First-principles data

Crystal  Space group  Functional  Result
La4Ir2Ag  R-3m  r²SCAN+rVV10  closest La–Ir contact distance 2.85 Å; closest La–Ag contact distance 3.23 Å
ZnAlAsSe  R3m  DFT-r2SCAN  closest Zn–As contact distance 2.42 Å; closest Al–As contact distance 2.44 Å; closest Al–Se contact distance 2.44 Å
Ba6Fe25S27  P-4m2  DFT-r2SCAN  closest Fe–S contact distance 2.32 Å; closest Ba–S contact distance 3.13 Å
Zr3Hg  Pm-3n  DFT-r2SCAN  closest Zr–Zr contact distance 2.79 Å; closest Zr–Hg contact distance 3.12 Å